Calculated properties

Within DFT-r2SCAN, the (001) PbZrO4 surface (I4_1/a, No. 88) (terminated by 2 O over PbZr) is found to have a surface formation energy of 1.0 J/m^2.

PaCCl (C2/m) was studied in r²SCAN+rVV10, where its magnetization M equals 0.0 μB per atom.

the (101) Sc3CoIn2 surface (P4/mmm, No. 123) (terminated by Sc over In) was studied in DFT-r2SCAN, where its isotropic part of the surface stress tensor (positive for tension) equals 1.3 N/m.

Within r²SCAN with HSE06 band edges, a vacancy on the O sublattice in Lu2O2(O2) (C2/m, No. 12) (site 4i at 0.4 0 0.55, in equilibrium with the phases into which the crystal would decompose) is found to have a formation energy (charge 0, Fermi level at VBM) of 0.78 eV, a formation energy (charge -1, Fermi level at VBM) of 3.55 eV, a formation energy (charge -2, Fermi level at VBM) of 6.63 eV, a formation energy (charge -3, Fermi level at VBM) of 9.98 eV and a formation energy (charge -4, Fermi level at VBM) of 13.65 eV.

the (0001) Sb2Te2S surface (R-3m, No. 166) (terminated by Te over Sb, from the bulk band edges) was studied in r²SCAN+rVV10, where its EA equals 4.4 eV.

P on N's site in Ca3N2 (R-3c) was studied in DFT-HSE06, where its (+1/0) charge transition level above the VBM equals 0.15 eV and its (+1/0) charge transition level below the CBM equals 1.57 eV.

The (010) surface of CaAg2IrF8 (P2/m) (ending in half a plane of CaF2 over Ag) was studied in DFT-r2SCAN, where its isotropic part of the surface stress tensor (positive for tension) equals 0.8 N/m.

the (111) full-Heusler Ru2VGa surface (terminated by Ru over V and, on the other side, terminated by Ga over Ru) was studied in DFT-r2SCAN, where its γ_avg equals 3.25 J/m^2 and its mean tensile surface stress averaged over in-plane directions equals 3.0 N/m.

Within r²SCAN with HSE06 band edges, Li in an interstitial position in orthorhombic barium difluoride (remark: further charges may be stable) is found to have a N_unpaired (q = +1) of 0.00 and a N_unpaired (q = 0) of 1.

Within r²SCAN with HSE06 band edges, Zr on the Y site in X1 phase yttrium monosilicate (site 4e at 0.03 0.13 0.23, in the growth that favours it most) is found to have a formation energy (charge +1, Fermi level at VBM) of -3.56 eV, a formation energy (charge 0, Fermi level at VBM) of 1.64 eV and a formation energy (charge -1, Fermi level at VBM) of 7.34 eV.

the (10-10) Na3Ca3GaP4 surface (P6_3mc, No. 186) (terminated by Ca over 2 Na, from the bulk band edges) was studied in DFT-r2SCAN, where its EA equals 1.3 eV.

A vacancy on the Mg sublattice in Mg3HgSe4 (P-43m, No. 215) was studied in r²SCAN+rVV10 with HSE06 band edges, where its N_unpaired (q = +3) equals 1, its N_unpaired (q = +2) equals 0.00, its N_unpaired (q = 0) equals 0.00, its N_unpaired (q = -1) equals 1 and its N_unpaired (q = -2) equals 0.00.

Within DFT-r2SCAN, the (001) CePtAl2 surface (Cmcm, No. 63) (terminated by Al over CePt) is found to have a work function Φ of 3.9 eV.

The (01-18) surface of As2Te2Se (R-3m) (ending in Te over As, from the bulk band edges) was studied in DFT-HSE06, where its IP equals 5.1 eV.

Within r²SCAN+rVV10 with HSE06 band edges, Sr on Ag's site in AgInTeS (Cc) (in the growth that favours it most) is found to have a formation energy (charge +1, Fermi level at VBM) of 0.62 eV, a formation energy (charge 0, Fermi level at VBM) of 1.76 eV and a formation energy (charge -1, Fermi level at VBM) of 3.56 eV.

Within DFT-HSE06, a random mixed crystal of Bi0.5Sb0.5O2 (C2/c, No. 15) is found to have a theoretical band gap in the presence of spin-orbit coupling of 2.18 eV.

Within r²SCAN with HSE06 band edges, Pt on Zn's site in Sr3ZnPtO6 (R-3c) is found to have an emission FWHM at 300 K for hole capture in charge state -1 of 0.72 eV.

Within DFT-r2SCAN, the (101) SrCu2O2 surface (I4_1/amd, No. 141) (terminated by half a layer of Cu over SrO, from the bulk band edges) is found to have an IP of 3.2 eV.

Within r²SCAN with HSE06 band edges, interstitial Zr in BaZrF6 (Cmme) (remark: further charges may be stable) is found to have a zero-phonon energy for hole capture at a centre of charge +3 of 5.00 eV, a Franck–Condon relaxation energy on hole trapping by the +3 charge state of 1.67 eV, an average phonon energy for hole capture in charge state +3 of 51 meV, a lower limit of the Huang-Rhys parameter for hole capture at q = +3 of 32.7, a classical activation energy for non-radiative capture of a hole by the defect with charge +3 of 1.66 eV and a luminescence peak if a centre of charge +3 captures a hole radiatively of 3.33 eV.

The (12-1) surface of La3WO7 (P21/m) (ending in half a plane of O over O and O, from the bulk band edges) was studied in r²SCAN+U, where its IP equals 3.8 eV.

Within DFT-r2SCAN, the (100) Ca3Ag3Al surface (C2/m, No. 12) (terminated by CaAl over Ag) is found to have a work function Φ of 3.1 eV.

Migration of the Sc vacancy in scandium sesquitelluride (Fddd, No. 70) (ion charge: 3, path: the easiest) was studied in r²SCAN+rVV10 on a learned potential's paths, where its diffusion energy barrier equals 1.26 eV.

Within DFT-r2SCAN, the (100) Cu3Sn(PO4)4 surface (Pm, No. 6) (terminated by 3 O over O, from the bulk band edges) is found to have an IP of 7.5 eV.

Within r²SCAN+rVV10, IrWTe4 (Cm, No. 8) is found to have an energy per unit area required to peel a layer from the bulk of 22.8 meV Å⁻², an E_exf per atom of 90 meV atom⁻¹ and a work function difference ΔΦ between the two faces of the monolayer of 0.08 eV.

Cl on the S site in LaCuS2 (P2_1/c, No. 14) (site 4e at 0.42 0.12 0.72) was studied in DFT-HSE06, where its (+1/0) charge transition level above the VBM equals 2.17 eV and its (+1/0) charge transition level below the CBM equals 0.02 eV.

Within r²SCAN with HSE06 band edges, tetragonal strontium hafnium oxide (remark: The perfect crystal gains by a distortion that a defect or a carrier set off in another calculation, so it is probably unstable at 0 K, and these numbers are for the undistorted form) is found to have a p-type Fermi-level pinning energy relative to the valence band maximum of 0.89 eV and an n-type pinning energy below the conduction band minimum of 0.14 eV.

Si on the Al site in Ba2CaAl2As4 (C2/m, No. 12) (in the growth that favours it most) was studied in r²SCAN+rVV10 with HSE06 band edges, where its energy of defect formation with the Fermi level at the gap centre equals 0.76 eV.

Within DFT-r2SCAN, the (100) CdZnGe2P4 surface (I-4, No. 82) (terminated by 2 P over CdZnGe2, from the bulk band edges) is found to have an IP of 5.3 eV.

Within r²SCAN+rVV10, a random mixed crystal of HgSe0.119Te0.881 (P3_221, No. 154) is found to have a volume per atom of 30 A^3/atom.

Within r²SCAN+U+rVV10, Mn3PdO8 (R-3m, No. 166) is found to have an enthalpy of formation of -1.4 eV per atom.

Within r²SCAN+rVV10 with HSE06 band edges, Si on the Cu site in Cu2SiTe3 (Cc, No. 9) (site 4a at 0.01 0.25 0.5) is found to have a (+1/0) charge transition level above the VBM of 0.62 eV, a (+1/0) charge transition level below the CBM of 0.25 eV, a (0/-1) charge transition level above the VBM of 0.69 eV and a (0/-1) charge transition level below the CBM of 0.18 eV.

P in an interstitial position in gallium(III) arsenide was studied in r²SCAN with HSE06 band edges, where its (0/-1) charge transition level above the VBM equals 0.97 eV and its (0/-1) charge transition level below the CBM equals 0.38 eV.